bixbyite In2O3 (Ia-3), Si on In's site next to interstitial O, charge 0, spin 1/2, on the In site with 6 O at a mean 2.19 Å, about C1 symmetry by PBEsol on HSE06 geometries (remark: this charge is never the stable one) => net unpaired spin on all indium atoms combined -0.01 electrons, net unpaired spin on all oxygen atoms combined 1.00 electrons, net unpaired spin on all silicon atoms combined 0.01 electrons
indium monophosphide, In self-interstitial, defect charge +2, electron spin 1/2, local symmetry close to Td by DD-PBE0 on HSE06 geometries => net unpaired spin on all indium atoms combined 0.55 electrons, net unpaired spin on all phosphorus atoms combined 0.45 electrons